| Crystal | Symmetry | System | Functional | Remark | Result |
|---|---|---|---|---|---|
| Ru$_{2}$PtAl$_{3}$ | P4/mmm, #123 | - | DFT-PBEsol | - | DOS within ~0.2 eV of E$_{F}$ 0.477 states/eV per atom; Hill-averaged shear modulus G$_{H}$ 104.8 GPa; isotropic Young's modulus in the Voigt–Reuss–Hill (VRH) scheme 270.4 GPa; c$_{11}$ 319.7 GPa; c$_{12}$ 176.8 GPa; c$_{13}$ 143.8 GPa |
| Zr$_{3}$PtNiAuZn$_{3}$ | P3, #143 | $\mathrm{Au_{Zr}}^{×}$ defect, calculated in a cell of 27 atoms | r²SCAN+SOC | - | DOS within ~0.4 eV of E$_{F}$ 0.557 states/eV per atom |
| TiTa$_{6}$W$_{5}$ | Immm, #71 | $\mathrm{Ti_{W}}^{×}$ defect (site 1 of 3), calculated in a cell of 24 atoms | MS1 | - | DOS within ~0.4 eV of E$_{F}$ 0.956 states/eV per atom |
| CsRbBr$_{2}$F$_{2}$ (100) | I4mm, #107 | 4.2 Å slab | r²SCAN+D3(BJ) | - | surface energy σ 0.3 J/m² |
| VMoNbS6 | - | neutral S vacancy (next to 1 Mo and 2 Nb) in a sheet, 27-atom cell, from the pure elements | DFT-PBEsol | - | formation energy E$_{f}$ 2.8 eV |
| VSiC$_{2}$ | P3m1, #156 | neutral vanadium self-interstitial, 48-atom simulation cell, with respect to the elemental phases | DFT-HSE06 | doubtful: it includes the strain energy of another functional's geometry | formation energy E$_{f}$ 0.6 eV |
| Ga$_{5}$Al$_{7}$ | C2/m, #12 | $\mathrm{Ga_{Al}}^{×}$ defect (next to 7 Al and 5 Ga), 36-atom host supercell, Al-rich regime | DFT-HSE06 | doubtful: it includes the strain energy of another functional's geometry | formation energy E$_{f}$ -0.1 eV |
| MgZn$_{5}$S$_{5}$Se | Pm, #6 | $\mathrm{Vac_{S}}^{×}$ defect (site 3 of 5), calculated in a cell of 24 atoms | HISS | - | calculated width of the largest electronic gap close to E$_{F}$ 2.473 eV; calculated energy of the lowest unoccupied state relative to the highest occupied state 2.473 eV |
| InSbSe$_{3}$ | Cmc2$_{1}$, #36 | 2D sheet, 1 monolayer | r²SCAN+D3(BJ) | - | ionisation energy 5.4 eV |
| Nb$_{3}$Cr (110) | Fm$\bar{3}$m, #225 | 4.5 Å slab | HISS | doubtful: it includes the strain energy of another functional's geometry | surface energy σ 2.5 J/m² |
| Sc$_{3}$Rh$_{2}$In$_{3}$ (10$\bar{1}$0) | P$\bar{6}$2m, #189 | 19.2 Å slab | r²SCAN+SOC | - | work function 3.5 eV |
| orthorhombic KMnO₄ (potassium permanganate) | No. 62 | (001) slab, t_film = 11.1 Å | DFT-PBEsol | - | surface energy σ 0.1 J/m² |